First-principles data

Compound & Symmetry & Method & μ$_{0M}$ [T] & Spin polarization at E$_F$ [%] \\
\hline
ordered VSe$_{1.5}$S$_{0.5}$ & #6 & r2SCAN+rVV10 & 0.22 & 61 \\